First-principles data

r2SCAN meta-GGA predicts that AgTiHfHg (space group Cmm2, No. 35) has a density of states within about 0.4 eV of the Fermi energy of 0.519 states/eV per atom, a G_Hill of 43.12 GPa, a Hill-averaged Young's modulus of 114.7 GPa, a Poisson's ratio (Voigt–Reuss–Hill average) of 0.330, a v_L (polycrystal) of 3.832 km s⁻¹ and a transverse sound velocity v_t of the polycrystalline aggregate of 1.932 km s⁻¹.

PET-OMat-S (machine-learned potential) predicts that AlIrFeNb (space group F-43m, No. 216) has a lowest zone-center optical phonon frequency (negative if imaginary) of 171.2 cm^-1.

HSE06 hybrid DFT gives BiLuYSbO8 (space group C2, No. 5) a G_Hill of 67.15 GPa, a Hill-averaged Young's modulus of 175.4 GPa, an enthalpy of mixing ΔH_mix from the C2 end members YLuBi2O8 and YLuSb2O8 of 6.541 meV/atom, a Poisson's ratio (Voigt–Reuss–Hill average) of 0.306, a v_L (polycrystal) of 5.489 km s⁻¹ and a transverse sound velocity v_t of the polycrystalline aggregate of 2.901 km s⁻¹.

HSE06 hybrid DFT predicts that CsCl-type AlGd has a calculated E_g of 0.00 eV.

DFT (PBEsol) predicts that a neutral C vacancy (V_C) (site 1 of 3) in Sc8C5 (space group C2/m, No. 12) (26 atoms per supercell) has a density of states within about 0.4 eV of the Fermi energy of 0.766 states/eV per atom.

rev-vdW-DF2 gives Mg at the In position (Mg_In) in L21 InAu2Hf (1 of 8 replaced) a density of states within about 0.4 eV of the Fermi energy of 0.291 states/eV per atom.

HISS predicts that Te at the Cl position (Te_Cl) in a sheet of TlRuOCl4 (1 of 16 replaced) (remark: doubtful) has a WF of 7.24 eV.

SG4 predicts that a (11-20)-oriented surface of Zn2CdS2Te (space group P3m1, No. 156) (6.1 Å thick film) has an electron affinity (EA) of 3.69 eV.